Computed values

In2Ga2PSb2As in P1 was studied in DFT (PBE), where its Sb–neighbour distance averaged over the 4 closest atoms equals 2.765 Å.
The (11$\bar{2}$0) surface of europium digermanide (EuGe$_{2}$) in P6/mmm, no. 191 (film thickness 11.0 Å) was studied in DFT (PBE), where its max. atomic spin moment m$_{s}$ equals 6.588 μB.
PdNiGe2 in Pmn21 was studied in r2SCAN meta-GGA, where its density of states within about 0.2 eV of the Fermi energy equals 0.310 states/eV per atom.
Within DFT (PBEsol), a neutral Mn$_{Cr}$ center in B2 Cr1 Mn1 in Amm2, no. 38 (24-atom host supercell) is found to have a density of states within about 0.4 eV of the Fermi energy of 0.765 states/eV per atom, a spin polarization near the Fermi level of 24.02 %, a total spin magnetic moment of the cell of 11.46 μB and a max. atomic spin moment m$_{s}$ of 1.571 μB.
Within DFT (PBEsol), a (010) slab of Al3 Zn2 (film thickness ~14 Å, {110}-oriented with respect to the parent cubic axes, In in place of the outermost Al) is found to have a workfunction of 4.03 eV.
Within B3LYP, the (11-20) surface of Al2AsBi in P3m1 (10.7 Å film) is found to have a theoretical VBM–CBM gap of 1.75 eV.
Ga4Al2As5P in P1 was studied in MACE-MPA-0 (machine-learned potential), where its E$_{form}$ equals -0.41 eV atom⁻¹.
Within HSE06 hybrid DFT, a two-dimensional structure of alpha-titanium nitride bromide in Pmmn, no. 59 (1-layer) is found to have an EA of 5.31 eV.